Computed values

formula, symmetry, case, theory, mean distance to the nearest neighbour [Å], distance between the film's outermost nuclei [Å], shortest distance between two atoms [Å]
BaAu2Sn, R-3m, "(10-10) surface, 8.2 Å film", r2SCAN, 2.874, 6.369, 2.646
Rb2KAt3(11-20) slab, P-3m1, 7.8 Å thick, HSE06, 3.676, 5.405, 3.566